DD-r²SCAN run on wurtzite aluminium nitride (#186), Os_{Al} defect, most stable geometry for each charge state (remark: not checked against measurements) finished: lowest principal value of the elastic dipole (positive if it expands the crystal) (charge +1, Fermi level at the valence band top) = 4.5 eV, middle principal value of the elastic dipole (positive if it expands the crystal) (charge +1, Fermi level at the valence band top) = 4.5 eV, highest principal value of the elastic dipole (positive if it expands the crystal) (charge +1, Fermi level at the valence band top) = 6.0 eV
optB86b-vdW run on 5-ML WS₂ with AbA/BcB/AbA/BaB/AbA interlayer registry, stacking listed bottom to top, anions in uppercase (remark: not checked against measurements) finished: valence band maximum relative to the vacuum above = -5.314 eV, conduction band minimum relative to the vacuum above = -4.225 eV
PBEsol on HSE06 geometries run on (100)-oriented orthorhombic Hf₀.₅Zr₀.₅O₂ on amorphous SiO₂, mean line of the regular O atoms inside the orthorhombic Hf0.5Zr0.5O2 in a stack (remark: one small model of the interface; the alloy is an ordered stand-in) finished: standard deviation over atoms of the initial-state O 1s shift = 0.20 eV
DFT (r2SCAN) run on C54-titanium disilicide, Ni_{Ti} defect (remark: not checked against measurements) finished: relaxation volume = -5.3 Å³, slope of the formation energy with tensile biaxial strain in the (001) plane = 90 meV/%, slope of the formation energy with tensile strain under uniaxial stress along [100] = 66 meV/%
LAK on r²SCAN geometries run on amorphous 5:1:3 indium-gallium-zinc oxide, In atom (bonded to 6 O; 2.73 Å from the defect) at interstitial H (charge -1; as a hydroxyl; nearest metals Zn at 2.4 Å, In at 2.6 Å, In at 2.7 Å, In at 2.7 Å and In at 2.8 Å) (remark: such values missed their lab check, which had only other elements; a learned potential made the glass; it may ionize in a larger cell; metals trap two of the electrons, and in HSE06 such forms are almost never as stable as charge +1; the sign means little, as η is near 1) finished: quadrupole coupling C_Q of ¹¹⁵In = -174 MHz
r²SCAN+rVV10 with HSE06 band edges run on rhombohedral Bi2Te3 (R-3m), interstitial Cu (remark: a lower state may be missing; this method missed its lab check) finished: highest stable charge = 1 e, lowest stable charge = 0.00 e
PW6B95-D3(BJ)//ωB97X-D3(BJ) run on the gas-phase oxidative addition IrH(CO)3 + HCl → IrH2Cl(CO)3 (remark: the same calculation in ωB97M-V missed its lab check on transition metals' reaction enthalpies) finished: reaction enthalpy at 298 K = -72.9 kJ/mol
hybrid DFT (HSE06) run on Sn_i (intralayer) in free-standing monolayer 1T-SnS₂ (remark: the same atoms are lower as another defect; such sites, shapes and spins missed their lab check) finished: net spin moment (charge +2) = 0.0 μB, net spin moment (charge +1) = 1 μB, net spin moment (charge 0) = 0.0 μB, net spin moment (charge -1) = 1 μB, net spin moment (charge -2) = 0.0 μB